crystal, symmetry, method, result
Zr₄Ir₃Pd, "Pm, No. 6", r²SCAN, elastic tensor component C46 -1.2 GPa
C₁₄H₂₈N₄O₁₈S₂V₂, "P1̄, No. 2", r2SCAN+rVV10, elastic tensor component C44 16.2 GPa; elastic tensor component C55 13.3 GPa; elastic tensor component C66 13.5 GPa; elastic tensor component C14 1.2 GPa; elastic tensor component C15 1.6 GPa; elastic tensor component C16 4.6 GPa
Na₄CoTeO₆, "P2/c, No. 13", r2SCAN+U, elastic tensor component C44 53.3 GPa; elastic tensor component C55 53.6 GPa; elastic tensor component C66 37.5 GPa; elastic tensor component C15 11.1 GPa; elastic tensor component C25 -13.7 GPa; elastic tensor component C35 -6.3 GPa
Zr₄RhPd, "Cmmm, No. 65", r²SCAN, elastic tensor component C44 58.9 GPa; elastic tensor component C55 51.4 GPa; elastic tensor component C66 60.8 GPa
SmOs2, P63/mmc, r²SCAN, elastic tensor component C11 283 GPa; elastic tensor component C12 220 GPa; elastic tensor component C13 165 GPa; elastic tensor component C33 283 GPa; elastic tensor component C44 46.9 GPa
C₆H₄CuN₅, "P1̄, No. 2", r2SCAN+rVV10, elastic tensor component C24 -8.8 GPa; elastic tensor component C25 1.1 GPa; elastic tensor component C26 -1.9 GPa; elastic tensor component C34 -21.0 GPa; elastic tensor component C35 0.7 GPa; elastic tensor component C36 -0.1 GPa
CsNa3U4Mo2O20, P-1, r²SCAN, elastic tensor component C24 0.5 GPa; elastic tensor component C25 2.6 GPa; elastic tensor component C26 16.8 GPa; elastic tensor component C34 -5.1 GPa; elastic tensor component C35 7.3 GPa; elastic tensor component C36 13.5 GPa
CaCrSiO₅, "C2/c, No. 15", r2SCAN+U, elastic tensor component C44 48.3 GPa; elastic tensor component C55 112 GPa; elastic tensor component C66 67.8 GPa; elastic tensor component C15 49.0 GPa; elastic tensor component C25 10.0 GPa; elastic tensor component C35 -25.5 GPa
Sr2MnZrS5, Cmc21, r²SCAN, elastic tensor component C11 112 GPa; elastic tensor component C12 27.1 GPa; elastic tensor component C13 25.5 GPa; elastic tensor component C22 77.5 GPa; elastic tensor component C23 33.9 GPa; elastic tensor component C33 50.8 GPa
Sc₄Ti₃O₁₂, "P1, No. 1", r²SCAN, elastic tensor component C24 2.1 GPa; elastic tensor component C25 -3.9 GPa; elastic tensor component C26 45.4 GPa; elastic tensor component C34 26.7 GPa; elastic tensor component C35 -1.9 GPa; elastic tensor component C36 -12.4 GPa
Y₆SbS₅, "C2/m, No. 12", r²SCAN, elastic tensor component C11 152 GPa; elastic tensor component C12 49.8 GPa; elastic tensor component C13 67.1 GPa; elastic tensor component C22 152 GPa; elastic tensor component C23 68.0 GPa; elastic tensor component C33 132 GPa
C₄H₆CuN₆Na₂O₄, "P2/c, No. 13", r2SCAN+rVV10, elastic tensor component C11 61.7 GPa; elastic tensor component C12 16.6 GPa; elastic tensor component C13 11.8 GPa; elastic tensor component C22 48.6 GPa; elastic tensor component C23 9.3 GPa; elastic tensor component C33 38.7 GPa
Sc6Cu5Ag, Cmmm, r²SCAN, elastic tensor component C11 152 GPa; elastic tensor component C12 56.1 GPa; elastic tensor component C13 75.7 GPa; elastic tensor component C22 154 GPa; elastic tensor component C23 74.5 GPa; elastic tensor component C33 133 GPa
Ni₆GaSe₂, "I4mm, No. 107", r²SCAN, elastic tensor component C11 202 GPa; elastic tensor component C12 89.3 GPa; elastic tensor component C13 101 GPa; elastic tensor component C33 205 GPa; elastic tensor component C44 65.3 GPa; elastic tensor component C66 72.4 GPa
ZnTeO4, P2/c, r²SCAN, elastic tensor component C44 77.7 GPa; elastic tensor component C55 59.5 GPa; elastic tensor component C66 68.8 GPa; elastic tensor component C15 31.3 GPa; elastic tensor component C25 24.4 GPa; elastic tensor component C35 28.6 GPa
C12H28Cd3N30O2, C2, r2SCAN+rVV10, elastic tensor component C44 11.0 GPa; elastic tensor component C55 14.6 GPa; elastic tensor component C66 9.8 GPa; elastic tensor component C15 2.2 GPa; elastic tensor component C25 8.0 GPa; elastic tensor component C35 -1.9 GPa